DFT results

rock-salt GaTe (Fm-3m, No. 225) was studied in DFT-LDA, where its density of states within about 0.2 eV of the Fermi level equals 0.374 states/eV per atom and its mean Fermi velocity equals 12.08 10⁵ m/s.

Within HSE, PdAuZn (I4mm, No. 107) (+0.75% isotropic strain within the (001) plane) is found to have a density of states within about 0.2 eV of the Fermi level of 0.283 states/eV per atom, a mean Fermi velocity of 9.935 10⁵ m/s, an energy relative to the unstrained cell of 0.556 meV/atom and a mean in-plane stress, positive in tension of 0.800 GPa.